Calculated properties

PBEsol predicts that the Ru-Al compound RuAl<sub>6</sub> [Cmcm] (relaxed using the r2SCAN functional, b the shortest axis and c the longest) has an average Fermi velocity of 5.44 ×10⁵ m/s.

HSE06 predicts that the Ru-Sn compound RuSn<sub>2</sub> [I4/mcm] (r2SCAN-relaxed structure) has an average Fermi velocity of 8.25 ×10⁵ m/s.

PBEsol gives the Ba-Pd-Bi compound BaPd<sub>2</sub>Bi<sub>2</sub> [P2<sub>1</sub>/m] (relaxed using the r2SCAN functional, b the shortest axis and c the longest) (remark: without dispersion, so weakly bound layers or chains may lie too far apart) an average Fermi velocity of 5.55 ×10⁵ m/s.

PBEsol gives lanthanum ruthenium silicide (LaRu<sub>2</sub>Si<sub>2</sub>) [I4/mmm] (r2SCAN-relaxed structure) an average Fermi velocity of 5.70 ×10⁵ m/s.

LAK gives palladium gallium phosphide (Pd<sub>5</sub>GaP) [P4/mmm] (r2SCAN-relaxed structure) (remark: the lattice has imaginary phonons at 295 K in one or more functionals) an average Fermi velocity of 7.32 ×10⁵ m/s.

HSE06 predicts that Mg [I4/mmm] (r2SCAN structure) (remark: in the main functional it relaxed into a higher symmetry; the lattice has imaginary phonons at 295 K in one or more functionals) has an average Fermi velocity of 14.3 ×10⁵ m/s.

PBEsol gives Hf2Hg [I4/mmm] (r2SCAN structure) (remark: the lattice has imaginary phonons at 295 K in one or more functionals) an average Fermi velocity of 4.35 ×10⁵ m/s.

HSE06 predicts that the Mg-Ir compound Mg<sub>3</sub>Ir [P6<sub>3</sub>/mmc] (r2SCAN-relaxed structure) has an average Fermi velocity of 8.70 ×10⁵ m/s.

r2SCAN + spin-orbit coupling gives Re3N [P-6m2] (r2SCAN structure) an average Fermi velocity of 6.48 ×10⁵ m/s.

HSE06 gives the Li-Rh compound LiRh<sub>3</sub> [Imm2] (after r2SCAN structural relaxation, unit cell with a < c < b) an average Fermi velocity of 7.51 ×10⁵ m/s.

LAK gives nickel monoboride [Cmcm] (after r2SCAN structural relaxation, unit cell with a < c < b) an average Fermi velocity of 5.80 ×10⁵ m/s.

PBEsol predicts that Na3Cu4S4 [Pbam] (r2SCAN structure, axes c < a < b) has an average Fermi velocity of 3.34 ×10⁵ m/s.

r2SCAN + spin-orbit coupling predicts that YPtP [P-6m2] (r2SCAN structure) has an average Fermi velocity of 6.44 ×10⁵ m/s.

PBEsol predicts that LaNiGa2 [Cmmm] (r2SCAN structure, axes a < c < b) has an average Fermi velocity of 4.13 ×10⁵ m/s.

r2SCAN predicts that niobium nickel arsenide (NbNiAs<sub>2</sub>) [Pnma] (relaxed using the r2SCAN functional, b the shortest axis and c the longest) has an average Fermi velocity of 3.68 ×10⁵ m/s.

r2SCAN + spin-orbit coupling predicts that palladium thallium selenide (Pd<sub>5</sub>TlSe) [P4/mmm] (r2SCAN-relaxed structure) has an average Fermi velocity of 4.54 ×10⁵ m/s.

r2SCAN predicts that B2 CaPd (r2SCAN-relaxed structure) has an average Fermi velocity of 8.09 ×10⁵ m/s.

r2SCAN gives Ti2Ga3 [P4/m] (r2SCAN structure) an average Fermi velocity of 4.20 ×10⁵ m/s.

LAK predicts that lanthanum copper germanide (LaCu<sub>2</sub>Ge<sub>2</sub>) [I4/mmm] (r2SCAN-relaxed structure) has an average Fermi velocity of 8.09 ×10⁵ m/s.

HSE06 gives the La-Ir-In compound La<sub>2</sub>IrIn<sub>8</sub> [P4/mmm] (r2SCAN-relaxed structure) an average Fermi velocity of 8.59 ×10⁵ m/s.

HSE06 predicts that the Y-Ni-Al compound YNi<sub>2</sub>Al<sub>3</sub> [P6/mmm] (r2SCAN-relaxed structure) has an average Fermi velocity of 6.86 ×10⁵ m/s.

PBEsol gives LiRuIn2 [Fm-3m] (r2SCAN structure) an average Fermi velocity of 7.13 ×10⁵ m/s.

r2SCAN predicts that tantalum nickel silicide (Ta<sub>3</sub>Ni<sub>2</sub>Si) [Fd-3m] (r2SCAN-relaxed structure) has an average Fermi velocity of 1.52 ×10⁵ m/s.

LAK predicts that magnesium nickel phosphide (MgNi<sub>2</sub>P) [Pnma] (r2SCAN-optimized geometry, lattice parameters a > b > c) has an average Fermi velocity of 3.20 ×10⁵ m/s.

LAK gives scandium ruthenium germanide (ScRuGe) [P-62m] (r2SCAN-relaxed structure) an average Fermi velocity of 4.77 ×10⁵ m/s.

HSE06 predicts that niobium rhodium phosphide (NbRhP) [Pnma] (relaxed using the r2SCAN functional, b the shortest axis and c the longest) has an average Fermi velocity of 3.89 ×10⁵ m/s.

r2SCAN + spin-orbit coupling predicts that barium silver germanide (BaAg<sub>2</sub>Ge<sub>2</sub>) [I4/mmm] (r2SCAN-relaxed structure) has an average Fermi velocity of 8.34 ×10⁵ m/s.

LAK predicts that the Na-Hg compound Na<sub>3</sub>Hg<sub>2</sub> [P4<sub>2</sub>/mnm] (r2SCAN-relaxed structure) has an average Fermi velocity of 6.15 ×10⁵ m/s.

HSE06 predicts that lithium strontium germanide (LiSr<sub>2</sub>Ge<sub>3</sub>) [Pnnm] (r2SCAN-relaxed structure, c < a < b) has an average Fermi velocity of 6.38 ×10⁵ m/s.

r2SCAN predicts that the Ca-Ni-Ga compound Ca<sub>3</sub>Ni<sub>4</sub>Ga<sub>4</sub> [I-43m] (r2SCAN-relaxed structure) has an average Fermi velocity of 3.96 ×10⁵ m/s.

PBEsol gives epsilon-HfH2 [I4/mmm] (r2SCAN structure) an average Fermi velocity of 5.89 ×10⁵ m/s.

HSE06 gives yttrium rhenium boride (YReB<sub>4</sub>) [Pbam] (r2SCAN-relaxed structure, c < a < b) an average Fermi velocity of 4.10 ×10⁵ m/s.